At the B2GP-PLYP-D3(BJ)//ωB97X-D3(BJ) level, the gas-phase ion-pair dissociation e⁻ + CO2 → CO⁺ + O⁻ + e⁻ (remark: not checked against measurements) shows a thermochemical threshold energy at 0 K of 18.13 eV.
At the r2SCAN-D4//ωB97X-D3(BJ) level, the gas-phase dissociative ionization e⁻ + SiCl(OMe)3 → SiCl(OMe)2 + OCH3⁺ (rearranged) + 2 e⁻ (remark: not checked against measurements) shows a thermochemical threshold energy at 0 K of 12.32 eV.
According to PBE0-D3(BJ)//ωB97X-D3(BJ), dissociative ionization of gaseous YH3 into YH2 + H⁺ + 2 e⁻ by electron impact (remark: not checked against measurements) has a thermochemical threshold energy at 0 K of 16.53 eV.
According to ωB97M-V//ωB97X-D3(BJ), the gas-phase dissociative electron attachment e⁻ + Hf(NMe2)(OMe) → Hf(OMe) + NMe2⁻ (remark: not checked against measurements) has a thermochemical threshold energy at 0 K of 3.35 eV.